Calculations on the band of the Si-O stretch of OH bonded to Si (mixed with the bend of OH bonded to Si; motion of the slab's own bonds; 6 modes per cell) at the reacting site before the step O-H* + SiMe3(NC4H8) → O-SiMe2(NC4H8)* + CH4 on SiO₂(101) (α-cristobalite, 4.9 single silanols/nm²) (1.6 nm² cell) with PBEsol (remark: such values missed their lab check in r2SCAN+rVV10) yield a mean harmonic wavenumber weighted by IR intensity of 906 1/cm.
With r2SCAN, we obtain for a substitutional N impurity at the O site neighboring a substitutional Si impurity at the Hf site in polar orthorhombic HfO₂ [Pca2₁, no. 29] (charge -1, at a 4-fold site of O, C1 symmetry, local vibrational mode: the 2nd highest of 3, mainly a stretch of O-Si) (remark: its lab check passed, but had no case like this; the structure may be metastable in r2SCAN) an ω_harm of 847 1/cm, a harmonic wavenumber for ²⁸Si → ³⁰Si isotopic substitution at the Si atom of the defect of 839 1/cm, a harmonic wavenumber after ¹⁴N → ¹⁵N isotopic substitution at the defect N atom of 845 1/cm and a harmonic wavenumber after ¹⁶O → ¹⁸O isotopic substitution of one oxygen atom 1.67 Å from the defect's silicon of 828 1/cm.